optB88-vdW//rev-vdW-DF2 predicts that SiO* → O* + Si* on the Si-terminated (110) surface of Mo5Si3 (remark: the same calculation in rev-vdW-DF2 missed its lab check) has an activation barrier from the adsorbed reactant of 0.46 eV and an energy of the transition state relative to the gas-phase reactant of -1.79 eV. r2SCAN+rVV10//rev-vdW-DF2 gives AlF2I(ads) → AlFI(ads) + F(ads) on IrAl(110) with mixed Al/Ir termination (remark: the same calculation in rev-vdW-DF2 missed its lab check; a pose with a barely broken bond is lower) an activation barrier from the adsorbed reactant of 1.26 eV. optB88-vdW//rev-vdW-DF2 predicts that the reaction Al(N(CH3)2)2(acac)* → Al(N(CH3)2)2* + acac* on Al/Ni-terminated NiAl(110) (acac: acetylacetonate) (remark: the same calculation in rev-vdW-DF2 missed its lab check; the saddle has no imaginary mode on a rigid slab; the barrier may be too low, as DFT didn't follow the whole path; the saddle is mainly another motion than the bond's breaking) has an activation barrier from the adsorbed reactant of 1.20 eV and an energy of the transition state relative to the gas-phase reactant of -1.02 eV. RPBE//rev-vdW-DF2 gives loss of one Cl atom from adsorbed MoOCl2 to the surface, forming MoOCl* and Cl*, on Si-terminated MoSi2(112) in the tetragonal phase an activation barrier from the adsorbed reactant of 0.04 eV. optB88-vdW//rev-vdW-DF2 gives the reaction CH3C(CH2)NCCH2* → CH3C(CH)NCCH2* + H* on Si-terminated CoSi2(111) (remark: the same calculation in rev-vdW-DF2 missed its lab check) an activation barrier from the adsorbed reactant of 0.61 eV and an energy of the transition state relative to the gas-phase reactant of -1.68 eV. RPBE//rev-vdW-DF2 predicts that the reaction Mo((CH3)3CN)2(N(CH3)2)2* → Mo((CH3)3CN)2(N(CH3)2)* + N(CH3)2* on Mo(110) precovered with 1.7 N(CH3)2 per nm² (1.75 nm² cell) (remark: the reactant is unbound in this method, so this means little) has an activation barrier from the adsorbed reactant of 0.53 eV. r2SCAN+rVV10//rev-vdW-DF2 predicts that the reaction BO* → B* + O* on Si-terminated tetragonal WSi2(112) (remark: the same calculation in rev-vdW-DF2 missed its lab check; the surface itself rearranges; a lower path, on which other bonds change too, may exist; the barrier may be too low, as DFT didn't follow the whole path) has an activation barrier from the adsorbed reactant of 1.77 eV. r2SCAN+rVV10//rev-vdW-DF2 predicts that the surface step Mo(CO)(ads) → Mo(ads) + CO(ads) on Mo3Si(110) with Si termination (remark: the same calculation in rev-vdW-DF2 missed its lab check; an earlier saddle may be higher) has an activation barrier from the adsorbed reactant of 0.35 eV.